Computed values

GeSi3S8 [P-4] by r²SCAN+rVV10 → average volume per atom 22.1 A^3/atom
monoclinic Pd₂Ga₂O₇ [C2/m, monoclinic] by r2SCAN → E_f -1.18 eV per atom
monoclinic RbV₃Mo₂O₁₄ [Cm, monoclinic] by r2SCAN → E_f -2.29 eV per atom
monoclinic Ta₇O₁₆(BO₃) [Pm, monoclinic] by r2SCAN → mass per unit volume 7.19 g/cm³, E_hull (compound itself excluded from the hull) 52 meV/atom, atomisation energy per atom 7.29 eV per atom
tetragonal TiMoRe₂ [I4/mmm, tetragonal] by r2SCAN → average volume per atom 15.1 A^3/atom
trigonal ordered Mg₀.₈Zn₀.₂S [P3m1, trigonal] by HSE06 → magnetic moment 0.00 μ_B/atom
tetragonal Lu₃Se₄ [I4/mmm, tetragonal] by r²SCAN+rVV10 → mass per unit volume 8.17 g/cm³, E_hull (compound itself excluded from the hull) 43 meV/atom, atomisation energy per atom 5.52 eV per atom, DOS at EF 0.23 per eV per atom
tetragonal AgGaSnSiP₄ [I4̄, tetragonal], (110)-oriented surface by r2SCAN (remark: may be polar) → surface formation energy 0.84 J m-2